Task: estimate the rigid-ion Morse (force field) result for cubic strontium titanium oxide (space group Pm-3m, #221) (biaxially strained by +1% in the (001) plane).
Answer: E(ε) − E(0) 1.869 meV/atom and avg. in-plane stress (+ = tension) 2.443 GPa

Q: What does GFN1-xTB (tight binding) give for WMoS4 (space group P-6m2, #187) (+1% uniaxial strain parallel to [0001]) (remark: doubtful: it relaxed to a cell whose proportions differ from the given one's by over 8%)?
A: The E(ε) − E(0) is 0.423 meV/atom and the applied uniaxial stress (σ > 0 for tension) is 0.759 GPa.

Q: What does CHGNet 0.3.0 (machine-learned potential) give for WMoGeSi3 (space group Amm2, #38) (-1.5% uniaxial strain parallel to [010])?
A: The E(ε) − E(0) is 0.945 meV/atom and the applied uniaxial stress (σ > 0 for tension) is -1.383 GPa.

Q: What does MEAM (force field) give for CoFe (space group P-6m2, #187) (-1% uniaxial strain parallel to [0001])?
A: The E(ε) − E(0) is 1.075 meV/atom and the applied uniaxial stress (σ > 0 for tension) is -3.012 GPa.

Q: What does PBE+D3(BJ) give for HfPtSe4 (space group P2/m) (-1.6% biaxial strain in the (100) plane)?
A: The E(ε) − E(0) is 4.351 meV/atom and the avg. in-plane stress (+ = tension) is -1.832 GPa.

Q: What does GGA-PBE give for CaBi2SnO6 (space group R-3, #148) (biaxially strained by -0.75% in the (0001) plane)?
A: The E(ε) − E(0) is 1.177 meV/atom and the avg. in-plane stress (+ = tension) is -1.465 GPa.

Task: estimate the GGA-PBE result for an isolated sheet of MoSeTe (+2.4% in-plane uniaxial strain perpendicular to the shortest lattice vector).
Answer: E(ε) − E(0) 4.869 meV/atom and uniaxial stress as force per unit width (positive for tension) 1.946 N/m

Task: estimate the bond-order (force field) result for Cd3SeTe2 (space group P3m1, #156) (+2% uniaxial strain parallel to [0001]).
Answer: E(ε) − E(0) 2.255 meV/atom and applied uniaxial stress (σ > 0 for tension) 1.134 GPa

Q: What does SevenNet-0+D3(BJ) (machine-learned potential) give for Sr2HfSnO6 (space group I4/m) (+1% uniaxial strain along [110])?
A: The E(ε) − E(0) is 0.913 meV/atom and the applied uniaxial stress (σ > 0 for tension) is 2.132 GPa.

Task: estimate the GGA-PBEsol result for In3Al5N8 (space group P3m1, #156) (+4.5% strain along [0001], no Poisson relaxation).
Answer: E(ε) − E(0) 24.52 meV/atom and applied uniaxial stress (σ > 0 for tension) 14.13 GPa

Task: estimate the r²SCAN result for In8P3As5 (space group Pm, #6) (biaxially strained by +1% in the (001) plane).
Answer: E(ε) − E(0) 2.128 meV/atom and avg. in-plane stress (+ = tension) 1.252 GPa

Q: What does r2SCAN+D3(BJ) give for trigonal selenium (space group P3221, #154) (biaxially strained by +1% in the (0001) plane)?
A: The E(ε) − E(0) is -0.200 meV/atom and the avg. in-plane stress (+ = tension) is 0.204 GPa.

Task: estimate the MEAM (force field) result for MnCoNi (space group P3m1, #156) (biaxially strained by -1.5% in the (0001) plane).
Answer: E(ε) − E(0) 5.485 meV/atom and avg. in-plane stress (+ = tension) -5.267 GPa

Q: What does PET-OMAD-S (machine-learned potential) give for a sheet of GeSe (+1.5% biaxial strain in its plane)?
A: The E(ε) − E(0) is 3.449 meV/atom and the average in-plane stress σ2D (+ tensile, − compressive) is 0.877 N/m.

Q: What does SevenNet-l3i5 (machine-learned potential) give for TiTaAl2 (space group P3m1, #156) (biaxially strained by +1.2% in the (0001) plane)?
A: The E(ε) − E(0) is 1.595 meV/atom and the avg. in-plane stress (+ = tension) is 1.250 GPa.

Q: What does SevenNet-l3i5+D3(BJ) (machine-learned potential) give for Zn4Ta2O9 (space group P-3c1, #165) (+3% (10-10) biaxial strain, out-of-plane dimension fixed)?
A: The E(ε) − E(0) is 19.80 meV/atom and the avg. in-plane stress (+ = tension) is 8.603 GPa.